Computed values

Crystal & Case & Method & Remark & Zn 2p3/2 relative binding energy (substrate line set to zero) [eV] \\
\hline
unfunctionalized (10$\bar{1}$0) face of ZnO in the wurtzite structure & surface Zn atom (bonded to 3 O, and to N of the adsorbate; 0.3 Å above the adsorbate-free surface's top heavy atom) beside the adsorbed product of the step SiH2(NEt2)2 → SiH2(NEt2)* + NEt2*, coverage 0.75 × 10¹⁴ cm⁻² & HSE06 ΔSCF on r²SCAN+rVV10 geometries & its lab check passed, but had no case like this; the product may have lower forms & 0.97 \\